DFT-LDA run on Se (Pbam, #55) (remark: doubtful: it includes the strain energy of another functional's geometry) finished: E − E(C2/m) = 40.75 meV atom⁻¹